Ir5Tl (space group Cmmm), on the lattice of Pt5Tl | PBEsol+SOC | density of states within about 0.2 eV of the Fermi level: 1.155 states/eV per atom
KLiSe (space group P4/nmm), at 1.5 GPa | PET-OMat-S+D3(BJ) (machine-learned potential) | mean lattice thermal conductivity at 300 K: 5.691 W/(m K) | lattice thermal conductivity across the c axis at 300 K: 6.776 W/(m K) | lattice thermal conductivity along the c axis at 300 K: 3.522 W/(m K) | mean lattice thermal conductivity at 300 K with a single isotope of each element: 6.122 W/(m K)
Al$_{2}$Hf (space group P6/mmm, No. 191) | BLYP | elastic constant C13: 69.73 GPa | elastic constant C33: 150.3 GPa | elastic constant C44: 59.55 GPa | Poisson's ratio (Hill average): 0.306 | longitudinal speed of sound in a polycrystal: 4.775 km/s | transverse speed of sound in a polycrystal: 2.525 km/s
CoLaP (space group I4$_{1}$md, No. 109), (001) biaxial strain, ε = +1.6% | BEEF-vdW | density of states within about 0.2 eV of the Fermi level: 1.057 states/eV per atom | energy relative to the unstrained cell: 5.091 meV/atom | mean in-plane stress, positive in tension: 2.611 GPa